Computed values

Q: What does r2SCAN with semicore states give for an O atom (bonded to 1 In and 3 Zn at 1.97 to 2.13 Å) (the lower in coupling of 2 such) in amorphous oxide of In and Zn in the atomic ratio 1:5 (defect-free, quenched sample 6) (remark: such values missed their lab check; a learned potential made the glass)?
A: The ¹⁷O quadrupolar coupling constant C_Q is 2.08 MHz.

Q: What does PBE0-D3(BJ)/SMD//B3LYP-D4 give for the reaction of H3O⁺(aq) with the SiO2 model cluster Si(OSiH3)(OH)2-OSiH3 that hydrolyzes the Si–O bond (1 further explicit water, etchant at 1 mol/L, associative path) (remark: this method missed its lab check; with so few waters the separated reactants lie too high, so the etchant seems too reactive)?
A: The Gibbs energy change ΔG for forming the prereaction complex from the separated reactants at 25 °C is 20.9 kJ/mol, the ΔG of the adduct intermediate with respect to the separate reactants at 25 °C is 79.9 kJ/mol, the free energy of the second transition state (Si–O bond breaking and hydrogen transfer) with respect to the isolated reactants at 25 °C is 81.9 kJ/mol and the Gibbs free energy of the product complex relative to the separated reactants at 25 °C is 46.7 kJ/mol.

Task: estimate the HSE06 on r2SCAN+rVV10 geometries result for Ca,W-codoped polar orthorhombic Hf0.5Zr0.5O2 (Pca2₁) with 3.12% Ca and 3.12% W on the cation sites (stress-free, one quasi-random Hf15Zr15CaWO64 cell, lowest unconstrained path found for polarization reversal in 32 formula units).
Answer: computed band gap (at the transition state) 4.31 eV

Task: estimate the HSE06-D3(BJ)//r2SCAN+rVV10 result for the reaction Al-N-H* + BCl3 → Al-N-BCl2* + HCl (next cycle's ligand exchange; following N-H* + AlMe3 → N-AlMe2* + CH4 and then N-AlMe2* + NH3 → N-AlMe(NH2)* + CH4 and then N-AlMe(NH2)* + NH3 → N-Al(NH2)2* + CH4; the grafted Al is bonded to one N and two NH2 of the surface) on (0001) face of β-Si3N4 bearing 6.0 NH2 and 6.0 NH per 100 Å² (1.50 nm² cell).
Answer: E_LUMO − E_vac of the slab after reaction, with any gaseous byproduct removed -1.38 eV

Q: What does DFT-LDA give for cadmium-doped wurtzite ZnO (8.33% of cation sites) ((0001) film at +1% biaxial strain, one quasi-random Zn44Cd4O48 cell, single domain) (remark: not checked against measurements)?
A: The piezoelectric coefficient e33 is 1.49 C/m2, the piezoelectric coefficient e31 is -0.61 C/m2, the piezoelectric coefficient e15 is -0.50 C/m2 and the piezoelectric modulus e31,f of a laterally clamped film is -1.46 C/m2.

Q: What does r2SCAN meta-GGA give for a Ga atom (bonded to 5 O; 3.84 Å from the defect) at an O vacancy with one H 2.6 Å away (charge -1; as H on metal; the missing O was bonded to 1 In, 1 Ga and 2 Zn; the metals nearest to the vacant site are Ga at 1.6 Å, In at 1.7 Å, Zn at 2.2 Å, Zn at 2.3 Å and Zn at 3.6 Å) in In-Ga-Zn oxide (amorphous, 2:1:1 metal atomic ratio) (remark: not checked against measurements; a learned potential made the glass; metals trap two of the electrons, and in HSE06 such forms are almost never as stable as charge +1; without the cell's charged background, about 0.2 eV higher per unit of positive charge; with the core hole its sign may differ)?
A: The initial-state Ga 1s core-level binding energy shift relative to the Ga average in the defect-free film is -0.14 eV and the Ga 1s binding energy shift in the initial-state approximation, relative to the same atom without the defect is -0.06 eV.

Q: What does LAK on r2SCAN geometries give for a Ga atom (bonded to 4 O at 1.81 to 1.87 Å) in amorphous In-Ga-Zn oxide (In:Ga:Zn = 1:4:1) (defect-free, quenched sample 4) (remark: such values missed their lab check; a learned potential made the glass; the sign means little, as η is near 1)?
A: The C_Q(⁷¹Ga) is -13.6 MHz.

Task: estimate the rev-vdW-DF2//r2SCAN+rVV10 result for the etch step (*Ge)SiH2F + HCl(g) → *GeH + SiH2ClF(g) (HCl breaking the last Si-Ge back bond) on (111)-oriented germanium in which every top surface atom carries one H atom (1.25 nm² cell) (remark: not checked against measurements).
Answer: adsorption energy of the pre-reaction complex (negative if exothermic) -0.21 eV, ΔE_rxn with reactants and products at infinite separation -0.58 eV, ΔE (separated reactants → adsorbed products) -0.78 eV and desorption energy E_des of the volatile product 0.20 eV

Q: What does HSE06 on r2SCAN geometries give for a Zn atom (bonded to 4 O; 2.43 Å from the defect) at an O vacancy (charge +2; the missing O was bonded to 1 In and 3 Zn; nearest metals Zn at 2.2 Å, Zn at 2.4 Å, Zn at 2.4 Å, In at 2.6 Å and Zn at 3.1 Å) in amorphous In-Zn oxide (In:Zn = 1:3) (remark: such values missed their lab check; a learned potential made the glass)?
A: The nuclear quadrupole coupling constant C_Q of ⁶⁷Zn is 45.1 MHz.

Task: estimate the HSE06 hybrid DFT result for H(i)-W(Hf) in ordered Hf0.5Zr0.5O2 [Pc] (net spin 2 μB at charge -1 and 1 μB at charge -2, in a metastable form at charge -2) (remark: such barriers missed their lab check, and real ones can be far lower).
Answer: Eb,n (classical, CC diagram, q = -1 before capture) 0.02 eV and Marcus barrier height for electron trapping at the defect with charge -1 0.02 eV

Task: estimate the PBEsol ΔSCF on r2SCAN+rVV10 geometries result for a C atom (in a molecule with no bond to the surface; bonded to H, O and C) of intact adsorbed benzaldehyde on hydroxylated (0001) surface of α-Al2O3 with a bridging OH density of 15.3 nm⁻² (coverage 0.73 per nm²) (remark: not checked against measurements; less sure, as electrons probably drifted into a level that the hole pulls down).
Answer: core-level C 1s binding-energy shift (relative to C bonded to H, O and C in gaseous benzaldehyde) -1.40 eV

Task: estimate the r2SCAN meta-GGA result for an In atom (bonded to 5 O; to 6 O without the defect; 2.48 Å from the defect) at an O vacancy (charge +2; the missing O was bonded to 4 In; nearest metals In at 2.3 Å, In at 2.5 Å, In at 2.5 Å, In at 3.1 Å and In at 3.6 Å) in In-Ga-Zn oxide (amorphous, 10:1:1 metal atomic ratio) (remark: such values missed their lab check, which had only other elements; a learned potential made the glass).
Answer: indium-115 quadrupolar coupling C_Q 366 MHz and electric field gradient asymmetry parameter 0.04